Computed values

LaAlO3 in non-crystalline form, one He atom by r2SCAN on r2SCAN+rVV10 geometries (remark: not checked against measurements; a learned potential made the glass; in some cells the top is approximate, as no saddle converged) -> permeation energy barrier ΔE_perm (top of the easiest pathway through the glass, with the free gas as zero), median value for 5 cells 1.26 eV
Y2Si2O7 in non-crystalline form, one N2 molecule, at one cell's bottleneck, in a ring of 2 Y, 3 Si and 5 O atoms, centred 1.71 Å from the nearest atom of the undisturbed glass, closest contact N to O 2.18 Å by r2SCAN+rVV10 (remark: not checked against measurements; a learned potential made the glass) -> overall permeation barrier along the optimal minimum-energy path (MEP) through the glass, referenced to the isolated gas species 2.49 eV, E_TS − E_min for diffusion (TS: highest point of the easiest path through the glass, min: lowest-energy site) 2.24 eV, ΔZPE (permeation barrier) 0.08 eV